First-principles data

With LAK on r2SCAN geometries, we obtain for a Zn atom (bonded to 3 O; 3.08 Å from the defect) at an O vacancy (charge +2; the missing O was bonded to 3 In; nearest metals In at 2.4 Å, In at 2.6 Å, In at 2.9 Å, Zn at 3.1 Å and In at 4.0 Å) in amorphous InGaZnO4 of low density (4.75 g/cm³) (remark: such values missed their lab check; a learned potential made the glass) a nuclear quadrupole coupling constant C_Q of ⁶⁷Zn of 53.4 MHz.